Computed values

DD-r²SCANH predicts that Sr$_{2}$AgO$_{2}$Br (space group R$\bar{3}$m, rhombohedral) has a computed band gap of 5.2 eV.
GAM predicts that Pt$_{3}$AgCd$_{2}$ (space group P4/mmm, tetragonal) (at the lattice parameters of Pt$_{3}$AgZn$_{2}$) has a reflectivity R(λ = 589 nm) of 58.63 %, a n at 589 nm of 2.404, an extinction coefficient k at 589 nm of 3.415, a n at 193 nm of 1.317 and an extinction coefficient k at 193 nm of 1.505.